Simulation summary

a mean-field microkinetic model on rev-vdW-DF2 (worse than guessing on published processes) gives thermal ALD of Ti5Si3 on Si/Ti-terminated Ti5Si3(0001) from Ti(N(CH3)2)4, then Si2Cl6, then H2 (doses: 10 Pa for 2 s then 100 Pa for 10 s then 100 Pa for 10 s, with 5 s purges) (remark: this model missed its lab check; the model has no sink for the precursor's carbon, so any that stays limits growth; some by-products' volatility is assumed; etching; that may be false, as this functional puts deposition too far uphill; the amount may depend on the film's assumed reach) a net Si growth per cycle (400 °C) of -5.6 atoms/nm² and a net Ti growth per cycle (400 °C) of -9.4 atoms/nm².

a mean-field microkinetic model on RPBE//rev-vdW-DF2 (worse than guessing on published processes) predicts that the ABC-type Ti(N(CH₃)₂)4/SiCl₄/H₂ thermal ALD process for TiSi on Si-terminated TiSi(210) (axes b < c < a) (doses: 10 Pa for 2 s then 100 Pa for 10 s then 100 Pa for 10 s, with 5 s purges) (remark: this model missed its lab check; growth from the precursor alone may be false; the model has no sink for the precursor's carbon, so any that stays limits growth; saturation is unsure, as dense layers rebuild the surface; no growth of TiSi; that may be false, as this functional puts deposition too far uphill) has a net Si growth per cycle (400 °C) of 0.00 atoms/nm² and a net Ti growth per cycle (400 °C) of 0.00 atoms/nm².

a mean-field microkinetic model on rev-vdW-DF2 (worse than guessing on published processes) gives thermal ALD of TiSi2 on Si-terminated C54-TiSi2(111) from TiF4, then Si2Cl6, then H2 (doses: 10 Pa for 2 s then 100 Pa for 10 s then 100 Pa for 10 s, with 5 s purges) (remark: this model missed its lab check; some by-products' volatility is assumed; saturation is unsure, as dense layers rebuild the surface; no growth of TiSi2, with solid TiCl3 favoured; that may be false, as this functional puts deposition too far uphill) a net Si growth per cycle (100 °C) of 0.00 atoms/nm² and a net Ti growth per cycle (100 °C) of 0.00 atoms/nm².